Calculated properties

## zinc-blende BP, Na replacing B
hybrid DFT (HSE06) results
distance from the Na atom to its nearest neighbour, P (charge +2): 2.34 Å
displacement of the Na atom from the lattice site (charge +2): 0.75 Å
distance from the Na atom to its nearest neighbour, P (charge +1): 2.31 Å
displacement of the Na atom from the lattice site (charge +1): 0.71 Å
distance from the Na atom to its nearest neighbour, P (charge 0): 2.31 Å
displacement of the Na atom from the lattice site (charge 0): 0.75 Å